copper in Fm$\bar{3}$m, #225, pair of substitutional titanium (replacing copper) and interstitial nitrogen atoms, 108-site supercell, 1.83 Å apart, sharing 4 host neighbours, N beside 5 Cu by DFT-r2SCAN (remark: not checked against measurements) -> binding energy of the complex (positive if association is favoured) 1.474 eV
single Au adatom on free-standing pristine monolayer 1H-MoS$_{2}$ under 6% biaxial tensile strain by rev-vdW-DF2 on r²SCAN+rVV10 geometries (remark: the same calculation in r2SCAN+rVV10 missed its lab check) -> binding energy at the most stable site, relative to the free atom (positive = bound) 0.91 eV, energy at the penetration transition state, referenced to the free atom 0.88 eV